Computed values

According to r2SCAN+rVV10 with HSE06 band edges, a substitutional Sn impurity at the Sb site in S9Sb8Se3 (P-1, no. 2) (Wyck. 2i, x/a = 0.14, y/b = 0.82, z/c = 0.53) has a ZPL of the conduction-band-to-defect transition (initial charge state 0) of 1.21 eV, a reorganisation energy λ for electron capture by a centre of charge 0 of 0.41 eV, a mean phonon energy of the q → q − 1 electron-capture transition with q = 0 of 27 meV, a lower bound on the Huang–Rhys factor S for electron capture in charge state 0 of 15.2, a classical electron capture barrier ΔEb (initial charge 0) of 0.39 eV and a PL peak position for radiative electron capture by the 0 charge state of 0.80 eV.